| crystal | symmetry | method | result |
|---|---|---|---|
| NaCa3RuO6 | R-3c | r2SCAN shifted to the HSE06 gap | refractive index extrapolated to infinite wavelength 2.15; ε∞ 4.61; refractive index at a wavelength of 589 nm 2.29; long-wavelength birefringence 0.043; birefringence (λ = 589 nm) 0.063; Abbe number Vd 7.7 |
| AmCrO4Sr | I4mm, No. 107 | r2SCAN+U | magnitude of the Cr quadrupole coupling constant 13.2 MHz; highest nuclear quadrupole resonance frequency of chromium 6.65 MHz |
| MgInVO4 | P41 | r2SCAN+U | C16 -1.1 GPa |
| Ba2Ca3Pt2 | C2/m, No. 12 | r²SCAN | ωp 2.13 eV; rms band velocity at the Fermi level 3.43 ×10⁵ m/s; electrical resistivity times electron MFP 39.2 ×10⁻¹⁶ Ω m²; ωp,min 2.01 eV; largest principal plasma frequency 2.30 eV; ρλ product along the best axis 32.7 ×10⁻¹⁶ Ω m² |
| CrF6In2 | P-1, No. 2 | r2SCAN+U shifted to the HSE06 gap | refractive index (589 nm, 47° from c) 1.65; 589 nm refractive index along an indicatrix axis inclined at 33° to a 1.76; real part of the refractive index at 589 nm with the electric field 34° off the b axis 1.82 |
| Br5Na2Tl3 | C2/m, No. 12 | r2SCAN+rVV10 | effective mass of electrons along the crystallographic b axis 0.41 m_e; effective electron mass in the a direction 0.44 m_e; me* (⊥ ab) 0.56 m_e |
| Ag3LaSr2 | Cmmm, No. 65 | r²SCAN | real relative permittivity (n² − k²) at 633 nm -3.0; Im(ε) at 633 nm 8.6 |
| BRh6Sb2 | C2/m, No. 12 | r²SCAN | lightness in the CIE L*a*b* color space 84; CIELAB a* 1; CIELAB b* (+ yellow, − blue) 4; chroma C* 5 |